Calculated properties

Task: estimate the DFT (r2SCAN) result for SnSiO$_4$ (space group R3m) (remark: doubtful: the cells may differ in a second way, such as a distortion that only some of them made, so their differences needn't come from the stated change).
Answer: calculated band gap 3.3 eV

Task: estimate the vdW-DF3-opt1 result for MgTiCl$_6$ (space group R-3).
Answer: energy of formation -1.9 eV per atom